Computed values

With HSE, we obtain for the (311) surface of VPt3 in Pm-3m (7.0 Å film) (remark: doubtful) a work function φ of 4.99 eV.
Calculations on the (11-20) face of rhombohedral AlPtY4Zn2 in R-3m (9.9 Å thick) with HSE yield a work function φ of 3.41 eV.
Calculations on a (001) surface slab of Bi2Pd4Sr (thickness t ≈ 11 Å (ordered-cell indices), As substitution at the outermost Bi sites) with r²SCAN yield a work function φ of 3.77 eV.
With HSE, we obtain for the (10-10) face of trigonal RhRu2 in P-3m1 (9.3 Å thick) a work function φ of 4.78 eV.